Computed values

CaPbZr$_2$O$_6$ [No. 25]
functional: WC
remark: doubtful: it includes the strain energy of another functional's geometry
formation energy: -3.1 eV per atom